When ZnSnAsP [No. 24] is calculated with r²SCAN, the nearest neighbours (Zn–P) is 2.38 Å, the nearest neighbours (Zn–As) is 2.46 Å and the nearest neighbours (Sn–P) is 2.54 Å.
We ran r²SCAN on ScNbP [No. 62] and found that its nearest neighbours (Nb–P) is 2.55 Å and its nearest neighbours (Sc–P) is 2.73 Å.
We ran r²SCAN+U on Ag4PuF10 [No. 87] and found that its nearest neighbours (Pu–F) is 2.26 Å and its nearest neighbours (Ag–F) is 2.31 Å.
We ran r²SCAN+rVV10 on NaBiIn2Cl6 [No. 14] and found that its nearest neighbours (Bi–Cl) is 2.71 Å, its nearest neighbours (Na–Cl) is 2.74 Å and its nearest neighbours (In–Cl) is 3.07 Å.
We ran r²SCAN+rVV10 on KBa3NpS6 [No. 167] and found that its nearest neighbours (Np–S) is 2.62 Å, its nearest neighbours (K–S) is 3.12 Å and its nearest neighbours (Ba–S) is 3.24 Å.
We ran r²SCAN on CaRh4In6 [I-42m] and found that its nearest neighbours (Rh–In) is 2.60 Å and its nearest neighbours (Ca–Rh) is 3.29 Å.
When Sr10InRu4O20 [I4/m] is calculated with r²SCAN, the nearest neighbours (Ru–O) is 1.90 Å, the nearest neighbours (In–O) is 2.09 Å and the nearest neighbours (Sr–O) is 2.37 Å.
We ran r²SCAN on YMnSe3 [No. 62] and found that its nearest neighbours (Mn–Se) is 2.52 Å and its nearest neighbours (Y–Se) is 2.97 Å.
We ran r²SCAN on TbNi4Si [No. 65] and found that its nearest neighbours (Ni–Si) is 2.34 Å and its nearest neighbours (Tb–Ni) is 2.77 Å.
When TmNiGa2 [No. 63] is calculated with r²SCAN, the nearest neighbours (Ni–Ga) is 2.47 Å and the nearest neighbours (Tm–Ni) is 2.78 Å.
When ordered Hf0.5Ti2.5N2 [No. 12] is calculated with r²SCAN, the nearest neighbours (Ti–N) is 2.05 Å and the nearest neighbours (Hf–N) is 2.16 Å.
We ran r²SCAN on Mg6In5Bi [No. 71] and found that its nearest neighbours (Mg–In) is 3.09 Å and its nearest neighbours (Mg–Bi) is 3.20 Å.
When Y2At3 [No. 12] is calculated with r²SCAN+rVV10, the nearest neighbours (Y–At) is 3.12 Å.
We ran r²SCAN on IrZn3 [No. 59] and found that its nearest neighbours (Zn–Zn) is 2.58 Å and its nearest neighbours (Ir–Zn) is 2.61 Å.
When Rb2CoNp3O12 [No. 1] is calculated with r²SCAN+U, the nearest neighbours (Co–O) is 1.83 Å, the nearest neighbours (Np–O) is 1.86 Å and the nearest neighbours (Rb–O) is 3.10 Å.
When Y6Au2Se3S [No. 12] is calculated with r²SCAN, the nearest neighbours (Y–Se) is 2.80 Å, the nearest neighbours (Y–S) is 2.83 Å and the nearest neighbours (Y–Au) is 2.89 Å.